| compound | system | functional | remark | Bader charge of the N atom (in the top atomic layer, without that site's H) [e] |
|---|---|---|---|---|
| H-covered diamond(110) | neutral N atom on C's site, 1.07 nm² cell | r2SCAN+rVV10 | a carrier lies partly on the slab's underside; the deep dopant isn't neutral, so it depends on that reference | -1.00 |